Simulation summary

Q: What does r2SCAN give for CoAsP₂ (space group Immm)?
A: The formation energy from the elements is -0.39 eV atom⁻¹.

Q: What does PBE give for Ti₃Ni₄Al (space group P4/mmm)?
A: The formation energy from the elements is -0.46 eV atom⁻¹.

Task: estimate the r2SCAN result for LuNbB₄ (space group P6/mmm).
Answer: formation energy from the elements -0.87 eV atom⁻¹

Q: What does r2SCAN+rVV10 give for Cs₂HgCoCl₆ (space group I4/mmm)?
A: The formation energy from the elements is -1.55 eV atom⁻¹.

Task: estimate the r2SCAN+D4 result for aurous iodide (space group P4₂/ncm).
Answer: formation energy from the elements -0.05 eV atom⁻¹
Experimentally, AuI (P42/ncm) has a formation enthalpy of 0.2 kcal/mol, or 0.0043 eV/atom (298 K).

Q: What does PBE give for Cs₂SiSe₄ (space group C2/m)?
A: The formation energy from the elements is -0.90 eV atom⁻¹.

Q: What does PBE give for CsAg (space group Pm-3m)?
A: The formation energy from the elements is 0.06 eV atom⁻¹.

Task: estimate the r2SCAN+rVV10 result for CoTeI (space group P3m1).
Answer: formation energy from the elements -0.11 eV atom⁻¹

Q: What does r2SCANh give for NaLi₂BeAlS₄ (space group C2)?
A: The formation energy from the elements is -1.39 eV atom⁻¹.

Q: What does r2SCAN+rVV10 give for gadolinium oxide hydroxide (space group Pca2₁)?
A: The formation energy from the elements is -2.82 eV atom⁻¹.

Q: What does PBE give for hexagonal tungstia (space group P6/mmm)?
A: The formation energy from the elements is -2.13 eV atom⁻¹.
Experiment gives WO3 (P21/c) a formation enthalpy of -819.4 kJ/mol.

Q: What does r2SCAN give for CaB2C6 (space group Amm2)?
A: The formation energy from the elements is -0.20 eV atom⁻¹.

Task: estimate the PBE result for Lu₃CoAl₃Si₂ (space group P6̄2m).
Answer: formation energy from the elements -0.70 eV atom⁻¹

Q: What does r2SCAN give for Ca₂Ni₃Cu (space group R3̄m)?
A: The formation energy from the elements is -0.11 eV atom⁻¹.

Task: estimate the r2SCAN+U result for CoRe₂O₈ (space group P3̄m1).
Answer: formation energy from the elements -1.79 eV atom⁻¹

Task: estimate the PBE result for Zr₂FeNiGa₂ (space group Pmn2₁).
Answer: formation energy from the elements -0.51 eV atom⁻¹